Crystal  Symmetry  Method  Remark  ΔH_mix relative to CuGe4 (P3121) and CuGa4 (P3121) [meV/atom]
Cu3Ga8Ge4  C2  LDA  doubtful: it includes the strain energy of another functional's geometry  -31.22
Cu1 Ga1 Ge3  P3_121  optPBE-vdW  doubtful: it includes the strain energy of another functional's geometry  -1.459